{"compound": "free pair of neutral helium and indium atoms", "system": "different orbitals for different spins, lowest state found", "method": "scalar-relativistic r2SCAN", "⟨S²⟩ at 2.2 Å": 0.76, "⟨S²⟩ at 2.4 Å": 0.76, "⟨S²⟩ at 2.6 Å": 0.76, "⟨S²⟩ at 2.8 Å": 0.76}
{"compound": "free pair of neutral rubidium and indium atoms", "system": "different orbitals for different spins, lowest state found", "method": "scalar-relativistic r2SCAN", "⟨S²⟩ at 0.3 Å": 2.02, "⟨S²⟩ at 0.35 Å": 2.02, "⟨S²⟩ at 0.4 Å": 2.00, "⟨S²⟩ at 0.45 Å": 6.01, "⟨S²⟩ at 0.5 Å": 6.01, "⟨S²⟩ at 0.6 Å": 6.01}
{"compound": "free pair of neutral beryllium and iodine atoms", "system": "different orbitals for different spins, lowest state found", "method": "scalar-relativistic r2SCAN", "⟨S²⟩ at 1.6 Å": 0.75, "⟨S²⟩ at 1.8 Å": 0.75, "⟨S²⟩ at 2 Å": 0.75}
{"compound": "an isolated pair of neutral Ca and Cu atoms", "system": "lowest electronic state found, spin-unrestricted", "method": "scalar-relativistic r2SCAN", "⟨S²⟩ at 1.1 Å": 0.77, "⟨S²⟩ at 1.2 Å": 0.77, "⟨S²⟩ at 1.3 Å": 0.77, "⟨S²⟩ at 1.4 Å": 0.77, "⟨S²⟩ at 1.5 Å": 0.77, "⟨S²⟩ at 1.6 Å": 0.76}
{"compound": "free pair of neutral cadmium and rhenium atoms", "system": "different orbitals for different spins, lowest state found", "method": "scalar-relativistic r2SCAN", "⟨S²⟩ at 2.6 Å": 8.79, "⟨S²⟩ at 2.8 Å": 8.79}
{"compound": "an isolated pair of neutral H and Os atoms", "system": "lowest electronic state found, spin-unrestricted", "method": "scalar-relativistic r2SCAN", "⟨S²⟩ at 0.7 Å": 3.77, "⟨S²⟩ at 0.8 Å": 3.75, "⟨S²⟩ at 0.9 Å": 3.75, "⟨S²⟩ at 1 Å": 3.75, "⟨S²⟩ at 1.1 Å": 3.75, "⟨S²⟩ at 1.2 Å": 3.76}
{"compound": "free pair of neutral vanadium and iron atoms", "system": "different orbitals for different spins, lowest state found", "method": "scalar-relativistic r2SCAN", "⟨S²⟩ at 0.5 Å": 0.77, "⟨S²⟩ at 0.6 Å": 0.76, "⟨S²⟩ at 0.7 Å": 0.76, "⟨S²⟩ at 0.8 Å": 0.77, "⟨S²⟩ at 0.9 Å": 0.77, "⟨S²⟩ at 1 Å": 0.77}
{"compound": "free pair of neutral rubidium and technetium atoms", "system": "different orbitals for different spins, lowest state found", "method": "scalar-relativistic r2SCAN", "⟨S²⟩ at 2.4 Å": 6.11, "⟨S²⟩ at 2.6 Å": 6.14, "⟨S²⟩ at 2.8 Å": 6.16}
{"compound": "an isolated pair of neutral Cl and Y atoms", "system": "lowest electronic state found, spin-unrestricted", "method": "scalar-relativistic r2SCAN", "⟨S²⟩ at 1.8 Å": 0.00, "⟨S²⟩ at 2 Å": 0.00, "⟨S²⟩ at 2.2 Å": 0.00}
{"compound": "free pair of neutral silver and tantalum atoms", "system": "different orbitals for different spins, lowest state found", "method": "scalar-relativistic r2SCAN", "⟨S²⟩ at 0.9 Å": 6.04, "⟨S²⟩ at 1 Å": 6.05, "⟨S²⟩ at 1.1 Å": 6.05, "⟨S²⟩ at 1.2 Å": 6.01, "⟨S²⟩ at 1.3 Å": 6.01, "⟨S²⟩ at 1.4 Å": 6.01}
{"compound": "free pair of neutral calcium and cadmium atoms", "system": "different orbitals for different spins, lowest state found", "method": "scalar-relativistic r2SCAN", "⟨S²⟩ at 0.25 Å": 0.00, "⟨S²⟩ at 0.3 Å": 0.00, "⟨S²⟩ at 0.35 Å": 0.00, "⟨S²⟩ at 0.4 Å": 0.00, "⟨S²⟩ at 0.45 Å": 0.00, "⟨S²⟩ at 0.5 Å": 6.01}
{"compound": "free pair of neutral sodium and chromium atoms", "system": "different orbitals for different spins, lowest state found", "method": "scalar-relativistic r2SCAN", "⟨S²⟩ at 0.45 Å": 0.76, "⟨S²⟩ at 0.5 Å": 3.75, "⟨S²⟩ at 0.6 Å": 3.76, "⟨S²⟩ at 0.7 Å": 3.76, "⟨S²⟩ at 0.8 Å": 0.76, "⟨S²⟩ at 0.9 Å": 3.80}
{"compound": "an isolated pair of neutral Na and In atoms", "system": "lowest electronic state found, spin-unrestricted", "method": "scalar-relativistic r2SCAN", "⟨S²⟩ at 0.5 Å": 0.00, "⟨S²⟩ at 0.6 Å": 0.00, "⟨S²⟩ at 0.7 Å": 0.00, "⟨S²⟩ at 0.8 Å": 0.00, "⟨S²⟩ at 0.9 Å": 6.00, "⟨S²⟩ at 1 Å": 2.06}
{"compound": "free pair of neutral chlorine and niobium atoms", "system": "different orbitals for different spins, lowest state found", "method": "scalar-relativistic r2SCAN", "⟨S²⟩ at 0.25 Å": 2.08, "⟨S²⟩ at 0.3 Å": 2.04, "⟨S²⟩ at 0.35 Å": 6.00, "⟨S²⟩ at 0.4 Å": 0.00, "⟨S²⟩ at 0.45 Å": 0.00, "⟨S²⟩ at 0.5 Å": 0.00}
{"compound": "free pair of neutral chlorine and palladium atoms", "system": "different orbitals for different spins, lowest state found", "method": "scalar-relativistic r2SCAN", "⟨S²⟩ at 1.2 Å": 0.75, "⟨S²⟩ at 1.3 Å": 0.76, "⟨S²⟩ at 1.4 Å": 0.76, "⟨S²⟩ at 1.5 Å": 0.76, "⟨S²⟩ at 1.6 Å": 0.76, "⟨S²⟩ at 1.8 Å": 0.75}
{"compound": "an isolated pair of neutral He and B atoms", "system": "lowest electronic state found, spin-unrestricted", "method": "scalar-relativistic r2SCAN", "⟨S²⟩ at 2 Å": 0.76, "⟨S²⟩ at 2.2 Å": 0.76, "⟨S²⟩ at 2.4 Å": 0.76, "⟨S²⟩ at 2.6 Å": 0.76}
{"compound": "free pair of neutral beryllium and platinum atoms", "system": "different orbitals for different spins, lowest state found", "method": "scalar-relativistic r2SCAN", "⟨S²⟩ at 1 Å": 0.00, "⟨S²⟩ at 1.1 Å": 0.00, "⟨S²⟩ at 1.2 Å": 0.00, "⟨S²⟩ at 1.3 Å": 0.00, "⟨S²⟩ at 1.4 Å": 0.00, "⟨S²⟩ at 1.5 Å": 0.00}
{"compound": "an isolated pair of neutral Zn and Bi atoms", "system": "lowest electronic state found, spin-unrestricted", "method": "scalar-relativistic r2SCAN", "⟨S²⟩ at 0.8 Å": 0.75, "⟨S²⟩ at 0.9 Å": 0.75, "⟨S²⟩ at 1 Å": 0.76, "⟨S²⟩ at 1.1 Å": 0.76, "⟨S²⟩ at 1.2 Å": 0.76, "⟨S²⟩ at 1.3 Å": 0.76}
{"compound": "free pair of neutral hydrogen and ruthenium atoms", "system": "different orbitals for different spins, lowest state found", "method": "scalar-relativistic r2SCAN", "⟨S²⟩ at 0.05 Å": 3.75, "⟨S²⟩ at 0.07 Å": 3.75, "⟨S²⟩ at 0.1 Å": 3.75, "⟨S²⟩ at 0.125 Å": 3.75, "⟨S²⟩ at 0.15 Å": 3.75, "⟨S²⟩ at 0.2 Å": 3.75}
{"compound": "free pair of neutral beryllium and nickel atoms", "system": "different orbitals for different spins, lowest state found", "method": "scalar-relativistic r2SCAN", "⟨S²⟩ at 0.35 Å": 2.00, "⟨S²⟩ at 0.4 Å": 2.00, "⟨S²⟩ at 0.45 Å": 2.00, "⟨S²⟩ at 0.5 Å": 2.00, "⟨S²⟩ at 0.6 Å": 2.00, "⟨S²⟩ at 0.7 Å": 0.00}
{"compound": "free pair of neutral tellurium and iridium atoms", "system": "different orbitals for different spins, lowest state found", "method": "scalar-relativistic r2SCAN", "⟨S²⟩ at 0.9 Å": 0.75, "⟨S²⟩ at 1 Å": 0.75, "⟨S²⟩ at 1.1 Å": 0.76, "⟨S²⟩ at 1.2 Å": 0.76, "⟨S²⟩ at 1.3 Å": 3.76, "⟨S²⟩ at 1.4 Å": 0.76}
{"compound": "free pair of neutral potassium and krypton atoms", "system": "different orbitals for different spins, lowest state found", "method": "scalar-relativistic r2SCAN", "⟨S²⟩ at 0.25 Å": 0.75, "⟨S²⟩ at 0.3 Å": 0.75, "⟨S²⟩ at 0.35 Å": 0.75, "⟨S²⟩ at 0.4 Å": 0.75, "⟨S²⟩ at 0.45 Å": 0.75, "⟨S²⟩ at 0.5 Å": 0.75}
{"compound": "free pair of neutral niobium and thallium atoms", "system": "different orbitals for different spins, lowest state found", "method": "scalar-relativistic r2SCAN", "⟨S²⟩ at 1.4 Å": 6.04, "⟨S²⟩ at 1.5 Å": 6.06, "⟨S²⟩ at 1.6 Å": 6.07, "⟨S²⟩ at 1.8 Å": 6.10, "⟨S²⟩ at 2 Å": 12.01, "⟨S²⟩ at 2.2 Å": 12.01}
{"compound": "an isolated pair of neutral In atoms", "system": "lowest electronic state found, spin-unrestricted", "method": "scalar-relativistic r2SCAN", "⟨S²⟩ at 1.4 Å": 2.01, "⟨S²⟩ at 1.5 Å": 2.01, "⟨S²⟩ at 1.6 Å": 2.01, "⟨S²⟩ at 1.8 Å": 2.01, "⟨S²⟩ at 2 Å": 2.01, "⟨S²⟩ at 2.2 Å": 2.01}